DFT results

Q: What does BEEF-vdW give for MgCdS2 [P3m1, no. 156] ([1-100] axis strained uniaxially by -3%)?
A: The calculated minimum vertical band gap is 1.918 eV.